Formula, Symmetry, Method, min. In–1NN distance [Å], Distance from indium to the furthest atom in its first coordination sphere [Å]
Al4InAs2Sb3, Cm, HSE06 hybrid DFT, 2.768, 2.794
AuInTe4, C2/m, DFT (PBEsol), 2.935, 2.975
InBiS3, P21/m, r2SCAN meta-GGA, 2.620, 2.705
Y4In3GaSe2, Pm, r2SCAN meta-GGA, 2.605, 2.728
Rb2TlInO4, P2/m, r2SCAN meta-GGA, 2.228, 2.251
TaInSe4, P2/c, r2SCAN meta-GGA, 2.671, 2.844
InK2RbCl4, P2/m, r2SCAN meta-GGA, 3.224, 3.236
BiIn2SbTe6, Cm, r²SCAN+D3(BJ), 2.925, 3.097